Calculated properties

Calculations on interstitial H (charge +1; 0.1 Å into the amorphous SiO2 from the interface; nearest its centre are H at 0.0 Å, O at 1.0 Å and O at 1.6 Å) in a stack of a-HfO2/a-SiO2 stack with PBEsol on HSE06 geometries (remark: atoms' shifts narrowly missed their lab check; one small model of the interface) yield an initial-state O 1s binding-energy shift caused by the defect (one atom 1.0 Å from the defect's centre) of 1.76 eV, an initial-state O 1s binding-energy shift caused by the defect (one atom 1.6 Å from the defect's centre) of 0.79 eV, an initial-state Si 2p binding-energy shift caused by the defect (one atom 2.2 Å from the defect's centre) of 0.90 eV, an initial-state O 1s binding-energy shift caused by the defect (one atom 2.2 Å from the defect's centre) of 0.30 eV, an initial-state Si 2p binding-energy shift caused by the defect (one atom 2.4 Å from the defect's centre) of 0.57 eV and an initial-state O 1s binding-energy shift caused by the defect (one atom 2.4 Å from the defect's centre) of 0.57 eV.
With PBEsol on HSE06 geometries, we obtain for an O vacancy (charge +2; 3.2 Å into the amorphous SiO2 from the interface; nearest its centre are O at 2.5 Å, Si at 2.8 Å and O at 3.0 Å) in a stack of a-SiO2/a-InGaZnO4 stack (remark: atoms' shifts narrowly missed their lab check; one small model of the interface; includes a wider rearrangement of the stack; atoms move off their sites) an initial-state O 1s binding-energy shift caused by the defect (one atom 2.5 Å from the defect's centre) of 1.77 eV, an initial-state Si 2p binding-energy shift caused by the defect (one atom 2.8 Å from the defect's centre) of 2.09 eV, an initial-state O 1s binding-energy shift caused by the defect (one atom 3.0 Å from the defect's centre) of 0.44 eV, an initial-state O 1s binding-energy shift caused by the defect (one atom 3.1 Å from the defect's centre, the 3rd highest in value of 3 sorts there) of 0.85 eV, an initial-state O 1s binding-energy shift caused by the defect (one atom 3.1 Å from the defect's centre, the 2nd highest in value of 3 sorts there) of 1.33 eV and an initial-state O 1s binding-energy shift caused by the defect (one atom 3.1 Å from the defect's centre, the highest in value of 3 sorts there) of 1.85 eV.
With PBEsol on HSE06 geometries, we obtain for an O vacancy (charge -1; spin moment 1 μB; 1.9 Å into the amorphous ZrO2 from the interface; nearest its centre are Zr at 2.1 Å, Zr at 2.2 Å and O at 2.3 Å) in a stack of amorphous ZrO2 on amorphous Al2O3 (remark: atoms' shifts narrowly missed their lab check; one small model of the interface) an initial-state O 1s binding-energy shift caused by the defect (one atom 2.8 Å from the defect's centre) of 0.21 eV, an initial-state O 1s binding-energy shift caused by the defect (one atom 2.9 Å from the defect's centre) of -0.17 eV, an initial-state O 1s binding-energy shift caused by the defect (mean over 2 atoms 3.1 Å from the defect's centre) of -0.11 eV, an initial-state O 1s binding-energy shift caused by the defect (one atom 3.2 Å from the defect's centre) of -0.23 eV, an initial-state O 1s binding-energy shift caused by the defect (one atom 3.4 Å from the defect's centre) of -0.39 eV and an initial-state Zr 3d binding-energy shift caused by the defect (one atom 3.4 Å from the defect's centre) of -0.36 eV.